Calculated properties

Crystal	Space group	System	Method	Theoretical direct gap E$_{g}$,dir [eV]
C$_{12}$H$_{14}$Cl$_{2}$N$_{2}$O$_{8}$	P$\bar{1}$	P = 4.5 GPa	HSE06+D3	4.748